We ran CAM-B3LYP+SOC on Y2Sc2AlN5 [R3m] (+1% uniaxial strain along [1-100]) and found that its mean atomic volume is 12 Å³ per atom.